DFT results

trigonal Zn8TeSe4S3 (P3m1) | DFT (r2SCAN) | atomic volume: 22 Å^3/atom
rhombohedral BiSb (R3m) | r2SCAN+rVV10 | atomic volume: 33 Å^3/atom
monoclinic Ca2Gd3Bi3TeO13 (C2/m) | DFT (r2SCAN) | atomic volume: 18 Å^3/atom
orthorhombic Fe2Co3NiGaSi (Pmn2_1) | DFT (r2SCAN) | atomic volume: 11 Å^3/atom
CuPt-type PtAg | DFT (r2SCAN) | atomic volume: 16 Å^3/atom
orthorhombic PrCuGe3 (Cmmm) | DFT (r2SCAN) | atomic volume: 20 Å^3/atom
orthorhombic MnSnO4 (Pbcn) | r2SCAN+rVV10 | atomic volume: 10 Å^3/atom
trigonal Zn3In2Ge3Te9 (P3m1) | r2SCAN+rVV10 | atomic volume: 28 Å^3/atom
tetragonal Mn3MoN4 (I-42m) | DFT (r2SCAN) | atomic volume: 12 Å^3/atom
orthorhombic Ca5YGe3 (Pnma) | DFT (r2SCAN) | atomic volume: 28 Å^3/atom
hexagonal Zr36IrAl17C18 (P-6m2) | DFT (r2SCAN) | atomic volume: 17 Å^3/atom
monoclinic KSc4O6 (P2_1/m) | DFT (r2SCAN) | atomic volume: 14 Å^3/atom
rhombohedral SrNi4O8 (R-3m) | r2SCAN+U | atomic volume: 13 Å^3/atom
cubic Zr3TiO (Pm-3m) | DFT (r2SCAN) | atomic volume: 18 Å^3/atom
orthorhombic Pt11Ge6 (Amm2) | DFT-PBEsol | atomic volume: 16 Å^3/atom
tetragonal Rh5Cd2SiB2 (P4/mbm) | DFT (r2SCAN) | atomic volume: 13 Å^3/atom